DFT results

r2SCAN+rVV10 run on monoclinic AlN2H6Br3 [C2/m] finished: Bader partial charge averaged over Al sites = 2.45 e, Bader partial charge averaged over N sites = -1.36 e, Bader partial charge averaged over H sites = 0.45 e, Bader partial charge averaged over Br sites = -0.80 e